Calculated properties

With RPBE//rev-vdW-DF2, we obtain for the reaction AlH3(N(CH3)3)* → AlH3* + N(CH3)3* on Al/Ir-terminated IrAl(110) precovered with 15.6 Ir per nm² (1.02 nm² cell) (remark: a bond is so stretched that an adsorbate may be little more than its pieces; an adsorbed state may be short-lived; it may split as it lands; no saddle, and the path may rise further) a maximum energy along the proposed reaction path, relative to the adsorbed reactant of 1.27 eV.

Calculations on the reaction Ru(Me-amd)2(CO)2* → Ru(Me-amd)2(CO)* + CO* on Ru(10-15) precovered with 5.9 Si per nm² (1.69 nm² cell, Me-amd: N,N'-dimethylacetamidinate) with optB88-vdW//rev-vdW-DF2 (remark: the same calculation in rev-vdW-DF2 missed its lab check on clean surfaces' barriers; an adsorbed state may be short-lived; no saddle, as the path falls straight to the products) yield a maximum energy along the proposed reaction path, relative to the adsorbed reactant of 0.04 eV.

Calculations on the reaction SiCl2CH3* → SiClCH3* + Cl* on Si/Ti-terminated Ti5Si3(0001) with rev-vdW-DF2 (remark: this method missed its lab check; the program warned about an electronic state; no saddle was found on the path) yield a maximum energy along the proposed reaction path, relative to the adsorbed reactant of 0.64 eV.

Calculations on the dissociation of adsorbed O$_3$ into adsorbed O$_2$ and O on Rh(211) with 1.7 preadsorbed Cp ligands per nm² (1.78 nm² cell) with optB88-vdW//rev-vdW-DF2 (remark: the same calculation in rev-vdW-DF2 missed its lab check on clean surfaces' barriers; an adsorbed state may be short-lived; it may split as it lands; the search may have missed a lower arrangement of the layer; no saddle was found on the path) yield a maximum energy along the proposed reaction path, relative to the adsorbed reactant of 0.00 eV.

Calculations on the reaction Al(iPr-amd)(C2H5)* → Al(iPr-amd)* + C2H5* on Al-terminated Ni2Al3(10-11) (iPr-amd: N,N'-diisopropylacetamidinate) with r2SCAN+rVV10//rev-vdW-DF2 (remark: the same calculation in rev-vdW-DF2 missed its lab check; the barrier may be far too high, as the top wasn't joined to the reactant; no saddle, as the path falls straight to the products) yield a maximum energy along the proposed reaction path, relative to the adsorbed reactant of 1.04 eV.

With rev-vdW-DF2, we obtain for SiH$_2$Cl$_2$* → SiHCl$_2$* + H* on Ni/Si-terminated NiSi(111) with 1.9 (Cp) per nm² already adsorbed (1.54 nm² cell) (remark: this method missed its lab check on clean surfaces' barriers; an adsorbed state may be short-lived; getting through the layer probably has a higher barrier; no saddle, as the path falls straight to the products; the top lies below the separated reactants or products) a maximum energy along the proposed reaction path, relative to the adsorbed reactant of -0.01 eV.

Calculations on the reaction Al(iPr-amd)I* → Al(iPr-amd)* + I* on Al-terminated NiAl(100) (iPr-amd: N,N'-diisopropylacetamidinate) with r2SCAN+rVV10//rev-vdW-DF2 (remark: the same calculation in rev-vdW-DF2 missed its lab check; the barrier may be far too high, as the top wasn't joined to the reactant; no saddle, as the path falls straight to the products) yield a maximum energy along the proposed reaction path, relative to the adsorbed reactant of 0.44 eV.

Calculations on the reaction AlH3(N(CH3)3)* → AlH2(N(CH3)3)* + H* on Al-terminated γ-TiAl(110) precovered with 6.6 I per nm² (1.37 nm² cell) with rev-vdW-DF2 (remark: this method missed its lab check on clean surfaces' barriers; the layer rearranges into a higher form than its reference, and a lower one may exist; it may split as it lands; the surface itself rearranges; may include a further rebuilding of the surface; no saddle was found on the path) yield a maximum energy along the proposed reaction path, relative to the adsorbed reactant of 0.04 eV.

With rev-vdW-DF2, we obtain for the splitting of surface-bound Si$_2$Cl$_6$ into adsorbed SiCl$_2$SiCl$_3$ and one chlorine adatom on the silicon-terminated (10-12) face of TaSi$_2$ precovered with 15.7 fluorine atoms per square nanometer (1.53 nm² cell) (remark: this method missed its lab check on clean surfaces' barriers; the surface itself rearranges; the layer rearranges into a lower form than its reference; the layer has a lower arrangement that the search missed; the barrier may be far too high, as the path may not begin at the reactant's lowest pose; counts from the reactant's rearranged layer; the top may be too high, as its layer is in a higher form than the reactant's; the search may have missed a lower arrangement of the layer; may include a further rebuilding of the surface; no saddle was found on the path) a maximum energy along the proposed reaction path, relative to the adsorbed reactant of 2.38 eV.

Calculations on the reaction Co(CO)3(NO)* → Co(CO)2(NO)* + CO* on Si-terminated CoSi2(111) precovered with 5.4 Co per nm² (1.12 nm² cell) with RPBE//rev-vdW-DF2 (remark: an adsorbed state may be short-lived; it may split as it lands; no saddle was found on the path) yield a maximum energy along the proposed reaction path, relative to the adsorbed reactant of 0.00 eV.

With RPBE//rev-vdW-DF2, we obtain for the reaction Zn(C2H5)2* → Zn(C2H5)* + C2H5* on Mo(110) precovered with 10.7 F per nm² (1.12 nm² cell) (remark: the layer rearranges into a higher form than its reference, and a lower one may exist; an adsorbed state may be short-lived; the layer has a lower arrangement that the search missed; no saddle, as the path falls straight to the products) a maximum energy along the proposed reaction path, relative to the adsorbed reactant of 0.35 eV.